{"compound": "HgZn3S4", "space_group": "P3m1", "system": "-2% biaxial strain in the (0001) plane", "method": "Stillinger-Weber (force field)", "energy relative to the unstrained cell [meV/atom]": 5.300, "mean in-plane stress, positive in tension [GPa]": -1.877}
{"compound": "AlCu2Pd4Y", "space_group": "R-3m", "method": "r2SCAN", "volume [Å³/atom]": 15.4}
{"compound": "In2Hf2C", "space_group": "R-3m", "system": "+3% biaxial strain in (0001), no Poisson relaxation", "method": "r2SCAN", "mean distance to the nearest neighbour [Å]": 2.516, "shortest distance from In to its first shell of neighbours [Å]": 2.827, "longest distance from In to its first shell of neighbours [Å]": 3.430}
{"compound": "Ge8Cd2SeS5Te4", "space_group": "Cm", "method": "HSE06", "computed band gap [eV]": 1.04}